DFT results

Crystal & Space group & System & Theory & Result \\
\hline
K2Mn2Br7 & P-1 & - & HSE06 & theoretical Eg (direct) 0.73 eV \\
Sc3CoRu2Sn3 & P-62m & - & r²SCAN + SOC & magnetic anisotropy energy density 0.25 MJ/m³; E_MAE 0.25 meV per magnetic atom \\
barium iridate (BaIrO3) & P63mc & Ir-193 Moessbauer spectrometry & r²SCAN & quadrupole splitting ΔEQ of Ir 4.04 mm/s; zz component of the Ir electric-field-gradient tensor in its principal axis system 26.2 ×10²¹ V/m²; asymmetry parameter of the electric field gradient at Ir 0.00 \\
CaIrF6 & Fm-3m & Ir-193 Moessbauer spectrometry & r²SCAN & quadrupole splitting ΔEQ of Ir -7.25 mm/s; zz component of the Ir electric-field-gradient tensor in its principal axis system -47.0 ×10²¹ V/m²; asymmetry parameter of the electric field gradient at Ir 0.00 \\